Calculated properties

* Zr2TiGeO8 (space group Cm): B3LYP calculated smallest direct gap 5.447 eV
* FeB-type titanium monosilicide (space group Pnma), -2.25% biaxial (001) strain at constant perpendicular cell length: optB88-vdW density of states within about 0.2 eV of the Fermi level 0.308 states/eV per atom
* Hf4WC5 (space group R-3m), +0.5% biaxial strain in the (0001) plane: MACE-MPA-0 (machine-learned potential) energy relative to the unstrained cell 1.127 meV/atom, mean in-plane stress, positive in tension 2.981 GPa
* Cs2CdZnO3 (space group Pc), +3% equibiaxial strain in (100): DFT-PBEsol longest distance from Cs to its first shell of neighbours 3.170 Å, strain normal to the (100) plane -2.541 %
* ZrTiSi2 (space group P2_1/m), +2% equibiaxial strain in (100): DFT-PBE volume 17.0 Å³ per atom
* Zn5S4Se (space group R3m), ε_[11-20] = -2.25%, uniaxial: DFT-PBE electron effective mass 0.15 electron masses
* Cs4TiGeCl12 (space group R-3m), P = 8 GPa: DFT (LDA) calculated smallest direct gap 1.907 eV
* FePb2TaO6 (space group Fm-3m), +2% biaxial strain in the (111) plane: DFT-PBEsol lattice constant a 8.041 Å, density 9.553 g/cm³, mean distance to the nearest neighbour 2.158 Å, shortest distance from Pb to its first shell of neighbours 2.798 Å, longest distance from Pb to its first shell of neighbours 2.877 Å, strain normal to the (111) plane -1.644 %
* CdMg3SeTe3 (space group P4/mmm): DFT (LDA) (remark: doubtful) density of states within about 0.2 eV of the Fermi level 0.092 states/eV per atom
* β-GaInO3: DFT-PBE electron effective mass 0.20 electron masses
* zirconium mononitride (space group P6_3/mmc): DFT-PBEsol formation energy -1.60 eV per atom; vs experimental value: ZrN (Fm-3m): formation enthalpy -87 kcal/mol (298 K)
* Si3C2Sn (space group P3m1), P = 8 GPa: rev-vdW-DF2 (remark: doubtful: the k-mesh, or the interpolation on it, may be too coarse) density of states within about 0.2 eV of the Fermi level 0.285 states/eV per atom
* K5VO4 (space group Pmmn): PBE+U lattice constant a 7.999 Å, lattice constant b 8.366 Å, lattice constant c 6.260 Å
* Ga3AlN4 (space group Pmc2_1), ε_[100] = +3%, uniaxial: DFT-PBE calculated band gap 2.11 eV; vs experimental value: Al0.25Ga0.75N (alloy, amorphous): optical gap 4.1 eV (film, from transmission cutoff near 300 nm, UV-visible transmission)
* Nb2WCrN4 (space group Amm2), +2% biaxial (001) strain at constant perpendicular cell length: DFT-PBE density of states within about 0.2 eV of the Fermi level 0.374 states/eV per atom, spin polarisation near the Fermi level 70.58 %, largest spin moment on one atom 1.858 μB
* vanadium tribromide (space group R-3): DFT-PBE calculated band gap 0.00 eV